- H/Si(001)-(2×1) with ε∥ = +1.5%, reaction PH3(g) + H* → PH2* + H2(g) (exchange with a surface group; the two bonds swap partners) at a surface Si atom, 2.44 nm² cell: r²SCAN+rVV10 (remark: not checked against measurements) activation energy from the adsorbed state 2.14 eV, transition-state energy relative to the separated reactants 1.91 eV, backward barrier from the adsorbed products 2.21 eV, maximum uphill energy along the full pathway through desorption, from any state to any later one 2.14 eV
- vapor-phase SiH2 insertion into a bond of Ti(CH3)Cl3 producing Ti(SiH2CH3)Cl3: transition-state theory with Eckart tunneling on ωB97M-V//ωB97X-D3(BJ) (remark: this method missed its lab check on rates; overstated, as the saddle lies below the reactants; may be far slower at low pressure) log10 of the high-pressure-limit rate constant (cm³ molecule⁻¹ s⁻¹) at 100 °C -13.1, log10 of the high-pressure-limit rate constant (cm³ molecule⁻¹ s⁻¹) at 200 °C -13.1, log10 of the high-pressure-limit rate constant (cm³ molecule⁻¹ s⁻¹) at 300 °C -13.1, log10 of the high-pressure-limit rate constant (cm³ molecule⁻¹ s⁻¹) at 400 °C -13.0